Simulation summary

Crystal & Symmetry & System & Functional & Nearest H–Nb separation [Å] & Nearest H–Al separation [Å] & d(H–V_Al) with the vacancy at the nearest ideal Al site [Å] \\
\hline
niobium trialuminide & #139 & H bound to the Al vacancy, the lowest of the inequivalent Al sites, H next to 2 Nb and 2 Al & r²SCAN & 2.05 & 2.28 & 1.08 \\